the gallium antimonide GaSb in F-43m, no. 216 (under [210] uniaxial tensile stress) was studied in r2SCAN, where its lowest phonon frequency (over a small supercell's wavevectors without the translations, negative if imaginary, at 20% tensile strain) equals 1.48 THz.

An interstitial P atom in titanium silicide TiSi2 in Fddd, no. 70 (other low-energy position, P in place of a host Si pushed off-site, P neighbors Ti ×5 and Si ×8, P offset 0.04 Å from the nearest regular Si lattice site) was studied in r2SCAN (remark: not checked against measurements; the lowest interstitial has a host atom off its site, which may take a high barrier to reach), where its relative energy (above r2SCAN's most stable site, which has P next to 5 Ti and 9 Si, host Si displaced off the lattice sites; without zero-point energy) equals 0.01 eV.

Within LAK with a full core hole on r2SCAN geometries, the mean spectrum of 64 random O atoms in non-crystalline InGaZnO4 formed by cooling at 3 kelvin per picosecond (pristine, broadened by 1 eV, energies aligned to the experimental peak of ZnO) (remark: not checked against measurements; a learned potential made the glass) is found to have a peak cross-section of the O K-edge absorption (the only peak) of 0.95 Mb.

A surface O atom (bonded to H and 2 La, and to Al of the adsorbate; donating an H bond to O; 0.2 Å above the adsorbate-free surface's top heavy atom) beside the adsorbed product of the step O-AlEt2* + H2O → O-AlEt(OH)* + C2H6 (earlier: AlEt3 monomer binds at O-H and loses Et as C2H6) on hydroxylated (0001) surface of hexagonal La2O3 with 10.0 OH groups per nm² (at a coverage of 0.83/nm²) was studied in r2SCAN ΔSCF on r2SCAN+rVV10 geometries (remark: its lab check passed, but had no case like this; one of several forms of this termination; the surface is metastable, as it has a lower form; the substrate's O line converged slowly; the product may have lower forms), where its initial-state part of the O 1s shift (relative to the substrate's own line) equals 1.66 eV.

gaseous Re(CH3N(CH3)NH)F5 was studied in ωB97X-D3(BJ), where its dipole moment equals 8.50 D.

An O atom (bonded to 3 In and 1 Zn; 2.45 Å from the defect) at interstitial H (charge -1; as H on metal; nearest metals Zn at 1.6 Å, Zn at 1.7 Å, In at 3.3 Å, Zn at 3.5 Å and In at 3.6 Å) in amorphous indium-zinc oxide (1:1 In:Zn) was studied in HSE06 on r2SCAN geometries (remark: such values missed their lab check; a learned potential made the glass; usually not the lowest form at this charge), where its quadrupole coupling C_Q of ¹⁷O equals 1.42 MHz.

the transition state for diffusion of N into the Al-terminated γ-TiAl(110) surface (indices of the four-atom cell, the most weakly bound atom of an adsorbed layer of 4.4 N atoms/nm² (3 per cell), with the others left on the surface, between its most stable site up to 2.15 Å deep and that 2.15 to 5 Å deep) was studied in rev-vdW-DF2, where its vibrational frequency of N in the fixed host (lower of two modes across the path) equals 493 cm⁻¹ and its vibrational frequency of N in the fixed host (higher of two modes across the path) equals 563 cm⁻¹.

The band of the antisymmetric N-H stretch of NH2 bonded to two Ru (one mode per cell) at the reacting site before the step NH2* → NH* + H* (earlier: NH2 is adsorbed alone) on bare Ru(0001) (1.0 nm² cell) was studied in r2SCAN+rVV10, where its mean length of the stretching bonds equals 1.017 Å and its Cartesian force constant between the bond's two atoms (along the bond) equals 39.7 eV/Å².

Zn at the Σ5 (310)[001] symmetric tilt grain boundary in bcc W (substituting for W, 3.15 solute atoms per nm²) was studied in r2SCAN + Landauer transport (remark: this method missed its lab check on pure metals' clean boundaries; may not be converged), where its specific resistance added to the clean boundary's equals 0.48 fΩ m², its specific resistance equals 1.61 fΩ m², its mean electron reflection probability equals 58.4 % and its Landauer conductance per area equals 0.3625 ×10¹⁵ S/m².

Within r2SCAN, polar o-ZrO2 with 18.8% of the cations replaced by Ho and 4.69% of the O sites left vacant as compensation (cell and ions relaxed to zero stress, single Zr26Ho6O61 SQS cell) (remark: not checked against measurements; the polar phase is strongly distorted; a more distorted form of the stress-free polar phase is lower) is found to have a Hill bulk modulus of 190 GPa and a Hill shear modulus of 80 GPa.

Si(CH3)2(OC(CH3)(CHC(CH3)(O))) adsorbed on Pt(111) was studied in rev-vdW-DF2 (remark: this method missed its lab check), where its formation energy (against CH4(g), H2O(g), SiH4(g) and H2(g)) equals 2.60 eV.

A Ga atom (bonded to 4 O; 2.66 Å from the defect) at an O vacancy holding two H (charge +2; as one H on metal and a hydroxyl; the missing O was bonded to 1 In, 1 Ga and 1 Zn; nearest metals Ga at 2.1 Å, Zn at 2.2 Å, In at 2.7 Å, Ga at 2.8 Å and Zn at 3.1 Å) in amorphous In-Ga-Zn-O (In:Ga:Zn = 1:4:1) was studied in HSE06 on r2SCAN geometries (remark: such values missed their lab check; a learned potential made the glass), where its quadrupole coupling C_Q of ⁷¹Ga equals 27.3 MHz.

the gas-phase reaction Ta(CH3)3Cl2 + N2H4 → Ta(NH2NH)(CH3)3Cl + HCl was studied in r2SCAN-D4//ωB97X-D3(BJ) (remark: the same calculation in ωB97M-V missed its lab check on transition metals' reaction enthalpies), where its reaction enthalpy at 298 K equals 15.3 kJ/mol.

gaseous GaH2(NHMe) (name: dihydrido(methylamido)gallium) was studied in G0W0@ωB97X-D3(BJ)//ωB97X-D3(BJ) (remark: not checked against measurements), where its binding energy of occupied level 8 (counted from the highest, with levels of like energy grouped) equals 21.5 eV, its binding energy of occupied level 9 (counted from the highest, with levels of like energy grouped) equals 25.9 eV, its binding energy of occupied level 10 (counted from the highest, with levels of like energy grouped) equals 26.0 eV and its binding energy of occupied level 11 (counted from the highest, with levels of like energy grouped) equals 27.1 eV.

Within r2SCAN, an O vacancy near the interface of orthorhombic HfO2(100) on amorphous SiO2 (0.6 Å into the amorphous SiO2 from interface 1, total charge +1, reaction: H in the O vacancy → the vacancy + H on a nearby anion) (remark: one path at one site in one model; only H's modes are counted, with one too many at the saddle; not checked against measurements) is found to have a zero-point correction to the forward barrier (with hydrogen) of 0.001 eV, a zero-point correction to the forward barrier (with deuterium) of 0.001 eV, a zero-point correction to the reverse barrier (with hydrogen) of -0.061 eV, a zero-point correction to the reverse barrier (with deuterium) of -0.043 eV, a zero-point correction to the reaction energy (with hydrogen) of 0.063 eV and a zero-point correction to the reaction energy (with deuterium) of 0.044 eV.

Within RPBE on rescaled r2SCAN geometries, an unsupported Ø 1.49 nm nanowire with [10-10] axial orientation, made of tungsten carbide WC in P-6m2, no. 187 (84 atoms per unit cell, composition W42C42) (remark: this method missed its lab check on elements' work functions) is found to have a work function of 4.19 eV.